First-principles data

At the GGA-PBEsol level, Hg3SSe2 (I-4m2, no. 119) shows a B0 of 54 GPa.

According to PET-OMat-S (machine-learned potential), TaRuN2 (P-3m1, no. 164) has a B0 of 279 GPa.

At the r²SCAN level, YIn3 (Pm-3m, no. 221) (lattice parameters set to YTl3 values) shows a B0 of 42 GPa.

According to MACE-MPA-0 (machine-learned potential), Ag2CoSn (Pm, no. 6) has a B0 of 77 GPa.